Calculated properties

* rhombohedral SSeTe2Zn4 (space group R3m): Stillinger-Weber (force field) elastic constant C44 27.24 GPa, Poisson's ratio (Hill average) 0.325, longitudinal speed of sound in a polycrystal 5.008 km/s, transverse speed of sound in a polycrystal 2.552 km/s, elastic Debye temperature 291.4 K
* rhombohedral NaPt2Te3 (space group R-3m): GGA-PBEsol elastic constant C44 1.54 GPa, Poisson's ratio (Hill average) 0.367
* Ag2HfCl6 (space group P-31m): rVV10 elastic constant C44 2.68 GPa, Poisson's ratio (Hill average) 0.374
* tetragonal AgHf2Ti (space group P4/mmm): MACE-MPA-0 (machine-learned potential) elastic constant C44 60.91 GPa, Poisson's ratio (Hill average) 0.339, longitudinal speed of sound in a polycrystal 3.979 km/s, transverse speed of sound in a polycrystal 1.963 km/s, elastic Debye temperature 242.5 K